lead platinum bromide PbPtBr₆ in No. 148
functional: r2SCAN+rVV10
enthalpy of formation: -0.56 eV/atom

cesium aluminum iodide CsAlI₄ in No. 14
functional: HSEsol
enthalpy of formation: -1.16 eV/atom

potassium copper silver phosphide K₃Cu₂AgP₂ in No. 12
functional: DFT (r2SCAN)
enthalpy of formation: -0.42 eV/atom

RbSrTiNbO₆ in No. 6
functional: DFT (r2SCAN)
enthalpy of formation: -3.07 eV/atom